DFT results

We ran r2SCAN on the Si (001)/Sr₅Ge₃ interface and found that its specific interface energy γi is 0.09 J/m2.
When tetragonal TiH₂ (101) on top of hexagonal AlN (112̄0) is calculated with r2SCAN+rVV10, the shortest film–substrate distance is 1.70 Å and the dipole-induced potential shift at the interface is 0.38 eV.
When Bi substituting for Si at the ScSi(010)/Si(001) interface (0.42×10¹⁴ atoms/cm²) is calculated with r2SCAN (remark: the Fermi level reaches a band edge; an idealized interface; this method failed its lab check), the n-SBH shift relative to the undoped interface is 0.00 eV.
We ran r2SCAN+rVV10 with HSE06 band edges on rhombohedral CuAlO₂ (011̄2)/tetragonal RbN₃ (112) and found that its valence band step from RbN₃ to CuAlO₂ is 1.82 eV and its conduction band step from RbN₃ to CuAlO₂ is -0.24 eV.
We ran r2SCAN+rVV10 with HSE06 band edges on a cubic Pd₃Sn (110)/cubic GaP (110) Schottky contact (remark: this method failed a lab check: a barrier's change between two metals on one substrate) and found that its φBn is 1.43 eV and its φBp is 0.78 eV.
When cubic SrS (100) on top of rock-salt MgO (100) is calculated with r2SCAN+rVV10, the W_sep is 0.40 J/m2, the shortest film–substrate distance is 2.92 Å and the dipole-induced potential shift at the interface is -0.38 eV.
We ran r2SCAN+rVV10 with HSE06 band edges on a tetragonal ZrH₂ (101)/zircon-type HfSiO₄ (100) Schottky contact (remark: this method failed a lab check: a barrier's change between two metals on one substrate) and found that its φBn is 2.19 eV and its φBp is 5.10 eV.
When B20 PdGa (100) on top of orthorhombic K₂S₃ (100) is calculated with r2SCAN+rVV10 (remark: this method failed a lab check: work of separation), the W_sep is 0.73 J/m2.
When the GaP (001)/NbB interface is calculated with r2SCAN, the specific interface energy γi is 1.57 J/m2.
We ran r2SCAN+rVV10 on the Pt (111)/MgTiO₃ (101̄4) interface (remark: this method failed a lab check: a work of adhesion's change between two substrates) and found that its W_sep is 1.04 J/m2, its adhesion work (no more than twice the surface energy of the metal) is 1.04 J/m2 and its contact angle (CA) is 120 degrees.
When In0.5Ga0.5As/AlAs0.5625Sb0.4375 on AlAs0.5625Sb0.4375(001) is calculated with HSE06 + spin-orbit coupling, the conduction band step from In₀.₅Ga₀.₅As to AlAs₀.₅₆₂₅Sb₀.₄₃₇₅ is 0.797 eV, the valence band step from AlAs₀.₅₆₂₅Sb₀.₄₃₇₅ to In₀.₅Ga₀.₅As is 0.103 eV, the computed Eg(In₀.₅Ga₀.₅As) is 0.654 eV and the computed Eg(AlAs₀.₅₆₂₅Sb₀.₄₃₇₅) is 1.554 eV.
When largely disordered Ru3Ba on amorphous HfO2 is calculated with r2SCAN (remark: a learned potential made the glass), the separated-electrode WF is 2.573 eV and the unrelaxed Wad is 2.738 J/m2.
We ran r2SCAN+rVV10 with HSE06 band edges on P63/mmc Cr2AlC(10-10) on I-42d ZnGeAs2(101) (remark: this method failed a lab check: a barrier's change between two metals on one substrate) and found that its φBn is 0.65 eV and its φBp is 0.38 eV.
We ran r2SCAN+rVV10 with HSE06 band edges on a cubic Sr₃SnO (111)/trigonal CaMg₂Sb₂ (0001) Schottky contact (remark: this method failed a lab check: a barrier's change between two metals on one substrate) and found that its φBn is 0.24 eV and its φBp is 0.93 eV.
When Pm-3m SrTiO3(110) on P-4m2 AlGaAs2(100) [zincblende (110)] is calculated with r2SCAN+rVV10 with HSE06 band edges, the valence band step from AlGaAs₂ to SrTiO₃ is -3.21 eV and the conduction band step from AlGaAs₂ to SrTiO₃ is -1.62 eV.
When cubic AlP (110)/rhombohedral RbNdO₂ (101̄4) is calculated with r2SCAN+rVV10 with HSE06 band edges (remark: 4f levels left out), the valence band step from RbNdO₂ to AlP is 1.92 eV and the conduction band step from RbNdO₂ to AlP is -0.61 eV.
We ran r2SCAN+rVV10 on triclinic HfZrO₄ (001) [baddeleyite (001)] on top of orthorhombic AlGaN₂ (100) [wurtzite (11-20)] and found that its W_sep is 3.62 J/m2, its shortest film–substrate distance is 1.78 Å and its dipole-induced potential shift at the interface is 0.48 eV.
We ran r2SCAN on the a-SiO₂/FeOs interface (remark: a learned potential made the glass) and found that its Φm,eff is 4.589 eV, its separated-electrode WF is 4.845 eV and its unrelaxed Wad is 0.815 J/m2.
When hexagonal CdS (101̄0)/tetragonal SnO₂ (110) is calculated with r2SCAN+rVV10 with dielectric-dependent hybrid r2SCAN band edges (remark: this method missed its lab check), the valence band step from SnO₂ to CdS is 1.79 eV and the conduction band step from SnO₂ to CdS is 0.53 eV.
When rutile IrO₂ (100) on top of cubic HfO₂ (111) is calculated with r2SCAN+rVV10 (remark: this method failed a lab check: work of separation), the W_sep is 2.74 J/m2.
When the a-ZrO₂/crystalline HfMoC₂ interface, with 4.5 O/nm² at the interface is calculated with r2SCAN (remark: a learned potential made the glass), the separated-electrode WF is 5.231 eV.
We ran r2SCAN+rVV10 with HSE06 band edges on a monoclinic TaSe₃ (001)/ferroelectric orthorhombic HfO₂ (110) Schottky contact (remark: this method failed a lab check: a barrier's change between two metals on one substrate) and found that its φBn is 4.44 eV and its φBp is 1.60 eV.
When the 4H-SiC (0001̄)/LaCu₂ interface is calculated with r2SCAN, the specific interface energy γi is 1.39 J/m2.
We ran r2SCAN on the F-terminated diamond (001)/Zn interface and found that its specific interface energy γi is -3.48 J/m2.